Calculated properties

Q: What does r2SCAN ΔSCF on r2SCAN+rVV10 geometries give for an O atom (bonded to 2 O) of intact adsorbed O3 on pristine p(2×2)-reconstructed Ge(100) with buckled dimers (coverage 0.78 per nm²) (remark: at best metastable, as a reacted form is lower; less sure, as electrons probably drifted into a level that the hole pulls down)?
A: The core-level O 1s binding energy (from the vacuum level of the adsorbate-free surface, calibrated to one measured line) is 537.90 eV.

Task: estimate the r2SCAN ΔSCF on r2SCAN+rVV10 geometries result for an O atom (bonded to H and O) of intact adsorbed H2O2 on adsorbate-free Co(0001) (coverage 1.19 per nm²) (remark: at best metastable, as a reacted form is lower).
Answer: core-level O 1s binding energy (from the Fermi level, calibrated to one measured line) 531.58 eV